First-principles data

r²SCAN gives interstitial Cl in rhombohedral LaAlO3 [R-3c] (remark: the guest may have taken a host atom's site) a Q_Bader(Cl), q = +1 of -0.83 e and a Q_Bader(Cl), q = -1 of -0.83 e.
HISS gives a nearest-neighbor Mg_Si–Si_C pair in 4H-carborundum (on the quasi-cubic site of C and the quasi-cubic site of Si, net spin 1 μB at charge -1 and 0 μB at charge -2) (remark: the pair isn't bound at some charges) a configuration-coordinate difference ΔQ between the q = -1 and q = -2 equilibrium geometries of 0.82 amu^½ Å and a ΔR_max between charge states -1 and -2 of 0.06 Å.
HSE06 predicts that oxygen interstitial close to the amorphous Al2O3/amorphous SiO2 interface (2.7 Å into amorphous Al2O3 from interface 1, bonded to 1 Al + 1 Si at charge 0 and to 3 Al at charge -2, EF at the VBM of amorphous Al2O3, vs O2 molecules) (remark: one site in one model; includes a wider rearrangement of the stack; not converged with the cell's size; not checked against measurements) has a ΔEf, charge state -2 of 3.86 eV.
PBEsol on HSE06 geometries gives Ga on Zr's site next to Ta on Zr's site in monoclinic ZrO2 [P21/c] (charge +1, spin 1/2, about C1 symmetry, nucleus: Ta with 7 O at 1.95 to 2.26 Å, part of the defect, 4.1 Å from the atom with the most spin) (remark: a lower, rearranged state exists) a spin density integrated over the atom's Voronoi cell of -0.001 electrons.